DFT results

γ′-TaCo3 was studied in vdW-DF-cx (remark: without LO-TO splitting), where its ω_max(Γ) equals 269 1/cm.
Within GGA-PBEsol, LaGeAl3 (I4mm, No. 107) (remark: without LO-TO splitting) is found to have an ω_max(Γ) of 345 1/cm.
cubic zirconium trialuminide (under an applied pressure of 12 GPa) was studied in HSE (remark: without LO-TO splitting), where its ω_max(Γ) equals 383 1/cm.
LaNaOTe (P4/nmm, No. 129) (constrained to the LaNaOSe lattice) was studied in GGA-PBEsol (remark: without LO-TO splitting), where its ω_max(Γ) equals 454 1/cm.
ZrNbMo2Ge2 (P4mm, No. 99) was studied in GGA-PBEsol (remark: without LO-TO splitting), where its ω_max(Γ) equals 270 1/cm.
FeRh4Ge3 (P4/mmm) was studied in GGA-PBEsol (remark: without LO-TO splitting), where its ω_max(Γ) equals 217 1/cm.
Within GGA-PBEsol, Ba2ZnO3 (Immm) (remark: without LO-TO splitting) is found to have an ω_max(Γ) of 452 1/cm.
BaMgAg2V2O8 (P-3) (+2.25% uniaxial strain along [1-100]) was studied in HSE12s (remark: without LO-TO splitting), where its ω_max(Γ) equals 939 1/cm.
Y2CoRu3P4 (C222, No. 21) (+1% equibiaxial strain in (001)) was studied in PET-OMat-S (machine-learned potential) (remark: without LO-TO splitting), where its ω_max(Γ) equals 386 1/cm.
TaRhNi4 (F-43m) (+1.5% biaxial strain in the (001) plane) was studied in r²SCAN (remark: without LO-TO splitting), where its ω_max(Γ) equals 420 1/cm.
Within PET-MAD-S 1.6 (machine-learned potential), LaAl2Si2 (P-3m1, No. 164) (+3% equibiaxial strain in (0001)) (remark: without LO-TO splitting) is found to have an ω_max(Γ) of 326 1/cm.
MnAu2Ga (Fm-3m) (+2.4% uniaxial strain along [110]) was studied in GGA-PBEsol (remark: without LO-TO splitting), where its ω_max(Γ) equals 176 1/cm.